Calculated properties

α-quartz silicon dioxide in P3221, Hf–O defect pair (Hf_{Si}–O_{i}), charge state -2 by r2SCAN => Bader charge of one O atom 0.6 Å from the defect center -1.47 e, Bader charge of one Si atom 1.7 Å from the defect center 3.23 e, Bader charge of one O atom 1.9 Å from the defect center -1.60 e, Bader charge of one Si atom 2.3 Å from the defect center 3.21 e, q_Bader(O) averaged over 2 atoms 2.7 Å from the defect center -1.62 e, q_Bader(O) averaged over 2 atoms 2.8 Å from the defect center -1.61 e